Calculations on CsCl-type BaO (Pm-3m) with GGA-PBEsol yield a mh* (harmonic average over directions) of 0.837 m_e.
With GLLB-SC, we obtain for aluminum selenide (Al₂Se₃) (Imm2) a mh* (harmonic average over directions) of 0.972 m_e.
Calculations on Cu₄Lu₄Se₇S (Imm2) with r²SCAN yield a mh* (harmonic average over directions) of 1.269 m_e.
With r²SCAN+D3(BJ), we obtain for Sn₃Se₅Te (R3) a mh* (harmonic average over directions) of 0.712 m_e.
Calculations on Ge6SSe4Te (Cm) with vdW-DF-cx (remark: doubtful: the gap is so narrow that the bands may be inverted) yield a mh* (harmonic average over directions) of 0.194 m_e.
With GGA-PBEsol, we obtain for SnSi7C8 (R3m) (-1% biaxial strain in the (0001) plane) a mh* (harmonic average over directions) of 0.607 m_e, an E_strain of 3.833 meV atom⁻¹ and a mean in-plane normal stress in the tension-positive convention of -5.594 GPa.
Calculations on KBa₂O₆I (R3̄) (uniaxial strain ∥ [112̄0]: +1.6%) with vdW-DF-cx (remark: doubtful: the cells may differ in a second way, such as a distortion that only some of them made, so their differences needn't come from the stated change) yield a mh* (harmonic average over directions) of 2.198 m_e.
Calculations on Ga3Se2S (P3m1) with rev-vdW-DF2 yield a mh* (harmonic average over directions) of 0.244 m_e.
With LDA, we obtain for C₁₃H₆F₃I₂N (P2₁2₁2₁) (at 4 gigapascals) a mh* (harmonic average over directions) of 1.199 m_e.
With rVV10, we obtain for C₁₀H₆Ga₂F₄N₄ (C2/m) (uniaxial strain ∥ [001]: +1.5%) (remark: doubtful) a mh* (harmonic average over directions) of 4.222 m_e.
Calculations on carbon diselenide (CSe₂) (P4₂/mnm) (at 3 gigapascals) with LDA (remark: doubtful) yield a mh* (harmonic average over directions) of 0.552 m_e.
Calculations on C₆H₁₀INO₂ (P1̄) with rVV10 (remark: doubtful: the cell isn't fully relaxed) yield a mh* (harmonic average over directions) of 3.069 m_e.
Calculations on C16H10ZnN4S4 (C2) (+2% biaxial strain in the (010) plane) with r²SCAN+D3(BJ) yield a mh* (harmonic average over directions) of 4.323 m_e, an E_strain of 0.395 meV atom⁻¹ and a mean in-plane normal stress in the tension-positive convention of 0.258 GPa.
With rev-vdW-DF2, we obtain for antimony oxybromide (SbOBr) (P4/nmm) (biaxial ε∥ = +3%, (001) plane) a mh* (harmonic average over directions) of 0.853 m_e, an E_strain of 16.07 meV atom⁻¹ and a mean in-plane normal stress in the tension-positive convention of 4.187 GPa.
Calculations on C₇H₃ClN₂O₂ (P1̄) with r²SCAN+D3(BJ) (remark: doubtful) yield a mh* (harmonic average over directions) of 3.495 m_e.
With HSE06+D3(BJ), we obtain for C₁₀H₂₄P₂O₄ (C2/m) (remark: doubtful) a mh* (harmonic average over directions) of 2.517 m_e.
With TASK, we obtain for Mg₂Cd₃SSe₄ (Imm2) a mh* (harmonic average over directions) of 0.670 m_e.
Calculations on ScSbSe₃ (P2₁/m) (+1.6% (001) biaxial strain, out-of-plane dimension fixed) with rVV10 yield a mh* (harmonic average over directions) of 0.573 m_e, an E_strain of 4.344 meV atom⁻¹ and a mean in-plane normal stress in the tension-positive convention of 1.544 GPa.
Calculations on Zn3SeTe2 (C222) (-1.5% biaxial strain in the (001) plane) with GLLB-SC yield a mh* (harmonic average over directions) of 0.326 m_e.
In the lab, unstrained PbS (Fm-3m) shows a hole mass of 0.1 m_e. Calculations on lead(II) sulfide (PbS) (P6₃mc) (biaxial ε∥ = -2%, (0001) plane) with r²SCAN+rVV10 yield a mh* (harmonic average over directions) of 0.371 m_e, an E_strain of 3.949 meV atom⁻¹ and a mean in-plane normal stress in the tension-positive convention of -1.060 GPa.
Calculations on ScY₆GaN₈ (P3m1) with revTPSS yield a mh* (harmonic average over directions) of 0.311 m_e and a median of the optical transition energies of 5.069 eV.
Calculations on C₁₆H₁₁N₃ (P1̄) (at 3 gigapascals) with LDA yield a mh* (harmonic average over directions) of 1.634 m_e.
With WC, we obtain for Sr₂LuBiO₆ (C2/m) (remark: doubtful) a mh* (harmonic average over directions) of 1.427 m_e.
With GGA-PBEsol, we obtain for CdBH5 (C2/c) (on the lattice of ZnBH5) a mh* (harmonic average over directions) of 0.648 m_e.